Calculated properties

Compound  Symmetry  Case  Theory  Remark  Result
VHfO4(001) surface  P21/c  15.3 Å film  r²SCAN  -  net moment 0.2 μB per atom
HfTiCN  R3m  neutral N_C, 28-atom cell, from the pure elements  r²SCAN  -  defect formation energy -1.8 eV
PaSO(110) surface  F-43m  10.5 Å film  optB86b-vdW  doubtful: it includes the strain energy of another functional's geometry  surface energy -0.5 J/m²
Zn4CdMgO6(010) surface  Cm  10.0 Å film  vdW-DF-cx  -  electron affinity 4.9 eV
SiGe  Pnma  -  optB88-vdW  -  calculated smallest direct gap 0.266 eV
HfTa2Ge2Si4  C222  (001) surface, 20.1 Å film  GGA-PBEsol  -  work function 4.3 eV
Sn2PbSi  Pmm2  In substituting for Sn (next to 2 Pb and 2 Sn), 25% In  SCAN  -  density of states within about 0.4 eV of the Fermi level 0.245 states/eV per atom
NiCuAl2  P4/mmm  -  PET-OMat-S (machine-learned potential)  -  shear modulus (Hill average) 55.81 GPa; Young's modulus (Hill average) 147.4 GPa; elastic constant C11 170.0 GPa; elastic constant C12 123.2 GPa; elastic constant C13 121.1 GPa; elastic constant C33 163.5 GPa